DFT results

compound, symmetry, case, theory, remark, result
cubic NbCu5, "F-43m, #216", in the unit cell of ZrCu5, r2SCAN meta-GGA, -, calculated bandgap 0.0 eV
Pd9AlIn2, Immm, "+2.4% biaxial strain in the (001) plane, other dimensions held", TM, -, D(E) averaged from about 0.4 eV below to about 0.4 eV above E_F 0.577 states/eV per atom
tetragonal SrInN, "P4/nmm, #129", -, MACE-MPA-0 (machine-learned potential), -, incompressibility 51 GPa
tetragonal La4Y4BiSb3, "I4mm, #107", -, r²SCAN+SOC, -, mean atomic volume 32 Å3/atom
orthorhombic Ca3YLu2Ir6, "Cmmm, #65", -, BEEF-vdW, doubtful: it includes the strain energy of another functional's geometry, enthalpy of formation -0.6 eV per atom
monoclinic Hg3AsClI2, "Pm, #6", -, PET-MAD-S 1.6 (machine-learned potential), -, incompressibility 20 GPa
Hg4STe3, P3m1, -, vdW-DF2, -, mean atomic volume 38 Å3/atom
tetragonal BaAg2As2, "I4/mmm, #139", in the unit cell of BaAg2Si2, r2SCAN meta-GGA, -, average nearest-neighbor distance 2.744 Å; avg. NN distance at the As site (5 neighbors) 2.626 Å